DFT results

rev-vdW-DF2//r2SCAN+rVV10 run on a-Ta2O5 slab with 4.7 surface OH per nm², reaction O-[C4H12NSi]* + MoO2Cl2 → O-MoOCl2(O[C4H12NSi])* at a full inhibitor layer of bis(dimethylamino)dimethylsilane (bound by SiMe2(NMe2)2 + H* → SiC4H12N* + C2H7N; 3.1 per nm²), in-plane cell area 1.27 nm² (remark: not checked against measurements; one patch of a glass that a learned potential made; the slab has a lower form) finished: energy of the transition state with respect to the separated reactants = 1.53 eV, activation energy from the adsorbed state = 2.25 eV, reaction energy with the products still adsorbed, referenced to the separated reactants = 0.11 eV
rev-vdW-DF2//r2SCAN+rVV10 run on a-SiO2 slab with 4.1 surface OH per nm², reaction O-[C3H9Si]* + SiH(NMe2)3 → O-SiH(NMe2)2* + [C3H9Si]NMe2 (SiH(NMe2)3 = tris(dimethylamino)silane) at a full inhibitor layer of (dimethylamino)trimethylsilane (bound by SiMe3(NMe2) + H* → SiC3H9* + C2H7N; 2.8 per nm²), less one molecule per cell,, in-plane cell area 1.45 nm² (remark: not checked against measurements; one patch of a glass that a learned potential made; the slab has a lower form) finished: energy of the transition state with respect to the separated reactants = 1.82 eV, activation energy from the adsorbed state = 2.45 eV, reaction energy with the products still adsorbed, referenced to the separated reactants = -0.18 eV, reaction energy between isolated reactants and isolated products = 0.07 eV
ωB97M-V//r2SCAN+rVV10 run on F-terminated m-HfO2(-111) (18.3 F nm⁻²), ligand transfer F* + BCl3 → Cl* + BFCl2, which hands Cl to a top Hf atom (originally bonded to 5 F and 3 O; already with 2 Cl in place of as many F; already 2.8 Å from its original site), 1.31 nm² slab cell (remark: r2SCAN+rVV10 missed its lab check on barriers; a higher saddle may lie on the way; other bonds change too; the saddle covers only a later part of the step; the starting surface has a lower form; the surface is metastable, as it has a lower form) finished: ETS − E_separated reactants = -0.75 eV
rev-vdW-DF2//r2SCAN+rVV10 run on bare Mo(110), reaction Mo(CO)6 → Mo(CO)6* (between the inhibitors) at a full inhibitor layer of C6H6 (bound by C6H6 → C6H5* + ½ H2; 2.6 per nm²), 1.54 nm² cell (remark: not checked against measurements; the inhibitors move aside, over an unknown barrier; the top may be a constrained point on the way into the layer) finished: energy of the transition state with respect to the separated reactants = 0.43 eV, activation energy from the adsorbed state = 0.87 eV
rev-vdW-DF2//r2SCAN+rVV10 run on amorphous Si3N4 with 4.3 NH2 and 4.3 NH per 100 Å² of surface, reaction N-H* + Ru(acac)3 → N-Ru(acac)2* + Hacac (Ru(acac)3 = tris(acetylacetonato)ruthenium) at a full inhibitor layer of acetic acid (bound by AcOH + NH2* → C2H3O2* + NH3; 4.3 per nm²), in-plane cell area 1.16 nm² (remark: not checked against measurements; from a constrained structure, not a true saddle; its edge-sharing tetrahedra may be unusually reactive; one patch of a glass that a learned potential made; the slab has a lower form) finished: energy of the transition state with respect to the separated reactants = 3.23 eV, shift of the transition-state energy by the inhibitor, inhibited less uninhibited surface, each at its best site = 2.62 eV
HSE06-D3(BJ)//r2SCAN+rVV10 run on wurtzite CoO(0001) with 5.7 bridging OH per nm² (a model of native cobalt oxide), reaction O-H* + HfCl4 → O-HfCl3* + HCl at a full inhibitor layer of acetic acid (bound by AcOH + OH* → C2H3O2* + H2O; 5.7 per nm²), less one molecule per cell,, in-plane cell area 1.40 nm² (remark: not checked against measurements; from a constrained structure, not a true saddle; the products lie above the transition state) finished: energy of the transition state with respect to the separated reactants = -1.31 eV, shift of the transition-state energy by the inhibitor, inhibited less uninhibited surface, each at its best site = 1.40 eV
optB88-vdW//r2SCAN+rVV10 run on clean Ru(0001) surface, reaction HfI4 → HfI3* + I* at a full inhibitor layer of trimethoxy(propyl)silane (bound by Si(nPr)(OMe)3 → SiC6H15O3* + ½ H2; 1.9 per nm²), in-plane cell area 1.57 nm² (remark: not checked against measurements; the inhibitors move aside, over an unknown barrier; the top may be a constrained point on the way into the layer) finished: energy of the transition state with respect to the separated reactants = -0.68 eV, shift of the transition-state energy by the inhibitor, inhibited less uninhibited surface, each at its best site = 3.96 eV
optB88-vdW//r2SCAN+rVV10 run on clean TiN(100), reaction Mo(cht)(CO)3 → Mo(cht)(CO)2* + CO* (Mo(cht)(CO)3 = tricarbonyl(cycloheptatriene)molybdenum), in-plane cell area 1.16 nm² (remark: r2SCAN+rVV10 missed its lab check on barriers) finished: energy of the transition state with respect to the separated reactants = -0.85 eV
rev-vdW-DF2//r2SCAN+rVV10 run on clean W(110) surface, reaction [C5H7O2]* + HfCp2Me2 → Me* + [C5H7O2]Hf(C5H5)2Me* (HfCp2Me2 = bis(cyclopentadienyl)dimethylhafnium) at a full inhibitor layer of acetylacetone (enol) (bound by Hacac → C5H7O2* + ½ H2; 2.7 per nm²), in-plane cell area 1.48 nm² (remark: not checked against measurements; an unconfirmed saddle) finished: energy of the transition state with respect to the separated reactants = 1.84 eV, activation energy from the adsorbed state = 2.40 eV
rev-vdW-DF2//r2SCAN+rVV10 run on bare amorphous Al2O3, reaction O-[C4H12NSi]* + MoO2Cl2 → O-MoOCl2(O[C4H12NSi])* at a full inhibitor layer of (dimethylamino)trimethylsilane (bound by SiMe3(NMe2) → SiC4H12N* + CH3*; 0.9 per nm²), 1.11 nm² cell (remark: not checked against measurements; an unconfirmed saddle; one patch of a glass that a learned potential made) finished: energy of the transition state with respect to the separated reactants = 1.14 eV, activation energy from the adsorbed state = 2.66 eV
optB88-vdW//r2SCAN+rVV10 run on clean Cu(111) surface, reaction RuCp2 → C10H9Ru* + H* (by C-H scission; RuCp2 = bis(cyclopentadienyl)ruthenium) at a full inhibitor layer of acetylacetone (enol) (bound by Hacac → C5H7O2* + ½ H2; 2.7 per nm²), less one molecule per cell,, in-plane cell area 1.48 nm² (remark: not checked against measurements; the inhibitors move aside, over an unknown barrier) finished: energy of the transition state with respect to the separated reactants = 0.47 eV, activation energy from the adsorbed state = 1.59 eV, shift of the transition-state energy by the inhibitor, inhibited less uninhibited surface, each at its best site = 0.07 eV, reaction energy with the products still adsorbed, referenced to the separated reactants = -0.40 eV
PBE0-D3(BJ) on r2SCAN+rVV10 geometries run on glassy SiO_x at x = 1.5 (Si44O66 structural model), reaction Si-O + HF → Si-F + H-O of one molecule with one Si-O bond, single site selected for low ETS, d(Si–O) = 1.65 Å, θ(Si–O–Si) = 136°, attacked Si bonded to 3 O + 1 Si, leaving O to 2 Si (remark: barely checked against measurements; the glass is a bond-switching model; probably about 0.2 eV too low, to judge by coupled cluster on molecules; the highest of 2 saddles) finished: ΔE‡ (relative to the separated gas molecule and glass) = 0.49 eV, reaction barrier measured from the molecule's most stable state beside the bond = 0.83 eV